First-principles data

We ran r2SCAN+U on NiPdF6 (#148) and found that its depth of the opposite-spin VBM below the overall VBM is 0.02 eV and its spin splitting between the conduction band edges is 0.07 eV.

When SrCaMnF6 (P312) is calculated with r2SCAN+U, the depth of the opposite-spin VBM below the overall VBM is 2.60 eV and the spin splitting between the conduction band edges is 0.37 eV.

We ran r2SCAN+U on Na2Cu(SeO4)2 (#2) and found that its depth of the opposite-spin VBM below the overall VBM is 0.35 eV and its spin splitting between the conduction band edges is 1.41 eV.

When CsMnTiBr6 (#5) is calculated with r2SCAN+U+rVV10, the depth of the opposite-spin VBM below the overall VBM is 1.20 eV and the spin splitting between the conduction band edges is 0.70 eV.

When KHfCl14 (#1) is calculated with r2SCAN+rVV10, the depth of the opposite-spin VBM below the overall VBM is 0.00 eV and the spin splitting between the conduction band edges is 2.20 eV.

We ran r2SCAN+rVV10 on KCeTe4 (#125) and found that its depth of the opposite-spin VBM below the overall VBM is 0.01 eV and its spin splitting between the conduction band edges is 0.12 eV.

When Ag2Cr2VS6 (#12) is calculated with r²SCAN, the depth of the opposite-spin VBM below the overall VBM is 0.02 eV and the spin splitting between the conduction band edges is 0.54 eV.

We ran r2SCAN+U on Sr2InWO6 (#14) and found that its depth of the opposite-spin VBM below the overall VBM is 2.47 eV and its spin splitting between the conduction band edges is 0.43 eV.